hybrid DFT (HSE06) gives Ta2V3 (space group Fmmm) a lowest q = 0 optical phonon frequency ν_opt (minus sign if imaginary) of 48.03 cm^-1.
DFT (r2SCAN) gives BeAuVO4 (space group I-4) (on the lattice of BeAgVO4) a lowest q = 0 optical phonon frequency ν_opt (minus sign if imaginary) of -66.02 cm^-1, a mean clamped-ion dielectric constant of 5.292 and a long-wavelength index of refraction (isotropic average) of 2.300.
MACE-MPA-0 (machine-learned potential) gives cubic CrRu3 (space group Pm-3m, cubic) a lowest q = 0 optical phonon frequency ν_opt (minus sign if imaginary) of 105.7 cm^-1.
DFT (PBEsol) gives rhombohedral AlLuO6Y2 (space group R-3, rhombohedral) (ε_biax = +2% in the (10-10) plane, all other strains zero) a lowest q = 0 optical phonon frequency ν_opt (minus sign if imaginary) of 130.5 cm^-1, a mean clamped-ion dielectric constant of 4.269 and a long-wavelength index of refraction (isotropic average) of 2.066.